Calculated properties

At the rev-vdW-DF2 level, formation of cyclo[CCCH$_2$CH$_2$CCHCH$_2$CH]* and H* from cyclo[CCCH$_2$CH$_2$CHCHCH$_2$CH]* on the Ru(0001) facet (remark: this method missed its lab check) shows an intrinsic activation energy of the surface step, from the adsorbed reactant of 0.31 eV.
At the scalar-relativistic PBE0 level, an isolated pair of neutral Ti and Ni atoms (lowest electronic state found, relative to the separate atoms) (remark: not checked against measurements) shows a potential energy of interaction with the atoms 0.2 Å apart of 11320.7 eV, a potential energy of interaction with the atoms 0.25 Å apart of 6883.0 eV, a potential energy of interaction with the atoms 0.3 Å apart of 4411.0 eV, a potential energy of interaction with the atoms 0.35 Å apart of 2980.8 eV, a potential energy of interaction with the atoms 0.4 Å apart of 2109.2 eV and a potential energy of interaction with the atoms 0.45 Å apart of 1534.2 eV.
According to r²SCAN, a free-standing (110) slab, 1.17 nm thick, of elemental tantalum (Im$\bar{3}$m, #229) (5 atomic layers, with 6.5 Cl atoms/nm² adsorbed in an ordered layer on the top face) has a perpendicular offset Δz of Cl above the highest-lying atom of the film of 1.84 Å and a smallest Cl adatom–Ta nearest-neighbour separation of 2.57 Å.
According to BEEF-vdW on rev-vdW-DF2 geometries, an ordered monolayer of the amine C8H19N (R-NH2 → RNH2*, R = octyl) on clean (100) facet of TiN (remark: this kind of calculation missed its lab check) has a packing density with the lowest energy per molecule among 3.2, 3.74 and 4.48 of 3.20 molecules/nm².
At the BEEF-vdW on rescaled rev-vdW-DF2 geometries level, arsenic incorporated at one lattice site of the silicon plane that terminates the (112) surface of tetragonal MoSi$_2$ (remark: the same calculation in rev-vdW-DF2 missed its lab check on pure metals) shows a substitution energy of As for Si (As referenced to gas-phase AsH$_3$ minus 3/2 H$_2$, Si to solid Si) of -1.27 eV and a ΔE$_{seg}$ (this site minus the equivalent site at 4.4 Å depth) of -1.28 eV.
At the RPBE//PBE0-D3(BJ) level, the gas-phase reaction N2O → N2 + O (remark: not checked against measurements) shows a ΔH_298K of reaction of 228.9 kJ/mol.
According to HSE06 (relaxed in HSE06) + transition-state theory with r²SCAN prefactors, an O vacancy in amorphous In-Zn oxide (In:Zn = 1:2) (156-atom sample no. 3) (remark: a learned potential made the glass; not checked against measurements) has a log10 of the defect diffusion coefficient in cm²/s for charge state +2 at 100 °C of -19.2, a log10 of the defect diffusion coefficient in cm²/s for charge state +2 at 200 °C of -15.6, a log10 of the defect diffusion coefficient in cm²/s for charge state +2 at 300 °C of -13.2 and a log10 of the defect diffusion coefficient in cm²/s for charge state +2 at 400 °C of -11.5.
At the rev-vdW-DF2 level, the band of the Si-H stretch of SiH bonded to three C (one mode per cell) at the reacting site before the step SiH2(g) + H* → SiH3* (at a surface Si atom at a step's edge; with very narrow terraces) on bilayer-stepped, H-terminated 4H-SiC(000$\bar{1}$) (2.6 nm² cell) (remark: not checked against measurements) shows an IR intensity per cell from the dynamic dipole normal to the surface of 5.6 km/mol.
At the r²SCAN+rVV10 level, polar orthorhombic (Pca2_1) ZrO$_2$, Al on 6.25% of cation sites, Ga on 6.25% of cation sites, compensating O vacancies on 3.12% of O sites (stress-free, one quasi-random Zr28Al2Ga2O62 cell, single domain, axis 1 the long one and 3 along the polarization as counted from fluorite) (remark: not checked against measurements; the polar phase is strongly distorted) shows a stiffness tensor element c$_{44}$ of 66 GPa, a stiffness tensor element c$_{55}$ of 49 GPa and a stiffness tensor element c$_{66}$ of 64 GPa.
According to r²SCAN+rVV10, tetragonal (P42/nmc) Hf0.5Zr0.5O2 with Pb on 3.12% of the cation sites and compensating vacancies on 1.56% of the O sites (stress-free, one quasi-random Zr16Hf15PbO63 cell) has an effective coordination of O atoms of 3.3 and an average bond distance of O to its bonded neighbors of 2.143 Å.
At the r²SCAN level, an O atom (bonded to 1 In, 1 Ga and 1 Zn at 1.82 to 2.13 Å) in amorphous In-Ga-Zn oxide (In:Ga:Zn = 2:2:1) (defect-free, quenched sample 2) (remark: such values missed their lab check; a learned potential made the glass) shows a NQCC C_Q for ¹⁷O of 5.33 MHz and an electric-field-gradient (EFG) asymmetry η of 0.09.
At the r²SCAN+rVV10 level, wurtzite GaN with In on 33.3% of the cation sites ((0001) film at +1% biaxial strain, one quasi-random Ga32In16N48 cell, uniform polarization reversal through the layered hexagonal structure) (remark: this method missed its lab check; real films switch at far lower fields) shows a homogeneous-switching coercive field from the path's steepest slope, forward of 37.1 MV/cm and an intrinsic coercive field from the maximum slope of the switching path, backward of 37.7 MV/cm.
According to r²SCAN+rVV10, a Cl atom (in Cl4Mo; bonded to Mo, and to 2 Rh of the surface; one of 2 alike) of the adsorbed product of the step MoCl5 → MoCl4* + Cl* on adsorbate-free Rh(111) (coverage 1.01 per nm²) (remark: the product may have lower forms) has a d(Cl–Mo) of 2.49 Å, a minimum Cl–Rh bond distance to the substrate of 2.57 Å, a longest Cl–Rh(surf) bond length of 2.62 Å and a height above the topmost non-hydrogen atom of the adsorbate-free surface of 2.2 Å.
According to transition-state theory on RPBE//r²SCAN+rVV10, the reaction O-H* + BCl3 → O-BCl2* + HCl (first ligand exchange) on OH/H-terminated Ge(100)-(2×1), one of each per dimer, with all OH groups on the same side of the dimer row (1.28 nm² cell) (remark: r2SCAN+rVV10 missed its lab check on barriers) has a log10 of the gas-surface reaction rate in s⁻¹ per free site at a reactant gas pressure of 1 Torr and 400 °C of -4.6, a log10(k/s⁻¹) from the adsorbed state at 100 °C of 0.4, a log10(k/s⁻¹) from the adsorbed state at 200 °C of 3.2, a log10(k/s⁻¹) from the adsorbed state at 300 °C of 5.0 and a log10(k/s⁻¹) from the adsorbed state at 400 °C of 6.2.
According to B2GP-PLYP-D3(BJ)//ωB97X-D3(BJ), the gas-phase dissociative electron attachment e⁻ + BFBr → BBr⁻ + F (remark: not checked against measurements) has a thermochemical onset at 0 K of 5.36 eV.
At the transition-state theory on r²SCAN+rVV10 level, the reaction Mo(CO)6 → Mo(CO)5* + CO on dried amorphous SiO2, with strained, exposed Si and 1.4 free OH per nm² (1.45 nm² cell, gas at 10 Pa) (remark: not checked against measurements; one patch of a glass that a learned potential made; the slab has a lower form) shows an activation energy from the local Arrhenius slope for gaseous product desorption at 250 °C of 0.25 eV, a log10 of the attempt frequency for desorption of the volatile product in s⁻¹ at 250 °C of 15.0 and a log10[k$_{des}$(product) (s⁻¹)] at 250 °C of 12.6.
According to PBEsol ΔSCF on r²SCAN+rVV10 geometries, an O atom (bonded to C, and to Hf of the surface; O-C 1.18 Å, O-surface Hf 2.43 Å) of intact adsorbed CoCp(CO)2 on hydroxylated ($\bar{1}$11) surface of monoclinic HfO$_2$ with 2.3 terminal and 2.3 bridging OH groups per nm² (coverage 0.76 per nm²) (remark: not checked against measurements; a bond of the surface opens; less sure, as electrons probably drifted into a level that the hole pulls down) has a core-level O 1s binding-energy shift (relative to O bonded to C in gaseous CoCp(CO)2) of -0.99 eV.
According to LAK on r²SCAN geometries, a Ga atom (bonded to 4 O; 3.23 Å from the defect) at an O vacancy (charge +2; the missing O was bonded to 4 In; nearest metals In at 2.0 Å, In at 2.2 Å, In at 2.5 Å, Ga at 3.2 Å and In at 3.5 Å) in In-Ga-O in the amorphous phase (In:Ga at. ratio 1:2) (remark: such values missed their lab check; a learned potential made the glass; includes a lasting rearrangement of the glass) has a ⁷¹Ga quadrupole coupling C_Q (eQV_zz/h) of 3.2 MHz.
At the rev-vdW-DF2 level, the cyclic adsorbate cyclo[C(CH$_2$CH$_3$)CH$_2$CH$_2$CHCH] on a Ni(111) slab shows a total net Bader charge summed over the adsorbate atoms of -0.22 e, a work function change upon adsorption at one adsorbate per 0.85 nm² of -1.21 eV and a highest-frequency harmonic mode of the adsorbate of 3013 cm^-1.
According to RPBE//r²SCAN+rVV10, hexanethiol adsorbed on clean molybdenum (110) surface (1.12 nm² cell) (remark: not checked against measurements) has a ΔE$_{ads}$ for the molecularly adsorbed state (negative = stable) of -0.66 eV.
At the r²SCAN level, a lithium-for-aluminum substitution ($\mathrm{Li_{Al}}$) in nickel monoaluminide (Pm$\bar{3}$m, #221) shows a Bader charge on Li of 0.83 e, a local magnetic moment on Li of 0.0 Bohr magnetons, a defect relaxation volume of -1.5 Å^3, a shortest Li-Ni interatomic distance of 2.51 Å and a shortest Li-Al interatomic distance of 2.83 Å.
At the HSE06 ΔSCF on r²SCAN+rVV10 geometries level, an N atom (in C6H20N4Ta; bonded to 2 H and Ta; accepting an H bond from N) of the adsorbed product of the step N-Ta(NMe2)4* + NH3 → N-Ta(NH2)(NMe2)3* + HNMe2 (earlier: Ta(NMe2)5 binds at N-H and loses NMe2 as HNMe2) on β-Si$_3$N$_4$(0001) (6.0 NH$_2$/nm², 6.0 NH/nm²) (coverage 0.67 per nm²) (remark: not checked against measurements; the product may have lower forms) shows a XPS chemical shift of N 1s vs. N bonded to 3 H in NH$_3$(g) of -3.61 eV.
According to r²SCAN+rVV10, vacancy-compensated Sr-doped ZrO$_2$ (monoclinic, P21/c) with 3.12% Sr on cation sites and 1.56% vacancies on O sites (clamped to the polar phase's (001) plane at -3% biaxial strain, in its own lowest orientation, one quasi-random Zr31SrO63 cell) has a mean Sr charge state from Bader partitioning, positive for electron loss of 1.59 e, a mean Zr charge state from Bader partitioning, positive for electron loss of 2.67 e and a mean O charge state from Bader partitioning, positive for electron loss of -1.34 e.
At the CCSD(T)//PBE0-D3(BJ) level, the gas-phase reaction MoO2Cl2(NCMe) → MoO2Cl2 + MeCN (NCMe: acetonitrile) shows a BDE_298 of 37.2 kJ/mol.
At the optB86b-vdW on r²SCAN geometries level, vacancy-mediated migration of nickel in tantalum disilicide (P6$_2$22, #180) (on Si's site, paired with a vacancy of Si, rich limits set by the pure elements or spontaneous vacancies, ignoring other compounds) (remark: the same calculation in r2SCAN missed its lab check; diffusion in real samples may be far faster) shows a Q with thermal equilibrium vacancies (Ta-rich limit) of 2.47 eV and a Q with thermal equilibrium vacancies (Si-rich limit) of 3.15 eV.
According to CCSD(T)//PBE0-D3(BJ), the gas-phase reaction Zr(SiH3)Cl3 → Zr(SiH3)Cl2 + Cl (remark: not checked against measurements) has a BDE_298 of 495.3 kJ/mol.
At the CCSD(T)//ωB97X-D3(BJ) level, the gas-phase dissociation AsCl2(SMe) → AsCl2 + SMe (remark: not checked against measurements) shows a D_0 of 2.49 eV.
At the rev-vdW-DF2 level, the reaction HCl* → Cl* + H* on Al-terminated RuAl(100) (remark: not checked against measurements) shows an energy of reaction with all species adsorbed separately of -1.83 eV.
At the B2GP-PLYP-D3(BJ)//ωB97X-D3(BJ) level, the gas-phase ion-pair formation e⁻ + GaMe2(SiCl3) → GaMe(SiCl3)⁺ + CH3⁻ + e⁻ (remark: not checked against measurements) shows a thermochemical onset at 0 K of 9.56 eV.
According to r²SCAN+rVV10, one HCl molecule in silicon (amorphous, hydrogenated, 10 at.% H, cell formula H$_{12}$Si$_{108}$) (at one cell's lowest site, centred 2.52 Å from the nearest atom of the undisturbed glass, closest contact Cl to H 2.56 Å) (remark: not checked against measurements; a learned potential made the glass; for the intact gas, which may also react with the glass) has a ΔE$_{sol}$ (free gas → dissolved state, negative if exothermic) of -0.40 eV and a ΔZPE of dissolution of 0.02 eV.
At the PW6B95-D3(BJ)//ωB97X-D3(BJ) level, the gas-phase oxidative addition MoCp2 + SiH2Cl2 → MoH(SiHCl2)Cp2 (remark: the same calculation in ωB97M-V missed its lab check on transition metals' reaction enthalpies) shows a 298 K reaction enthalpy of -188.6 kJ/mol.
According to LAK on r²SCAN geometries, an O atom (bonded to 4 Ga; 3.65 Å from the defect) at an O vacancy (charge +2; the missing O was bonded to 3 Ga; nearest metals Ga at 2.1 Å, Ga at 2.4 Å, Ga at 3.0 Å, Ga at 3.2 Å and Ga at 3.5 Å) in glassy Ga$_2$O$_3$ (remark: such values missed their lab check; a learned potential made the glass; the structure isn't a minimum in HSE06; includes a lasting rearrangement of the glass) has a NQCC C_Q for ¹⁷O of 1.91 MHz.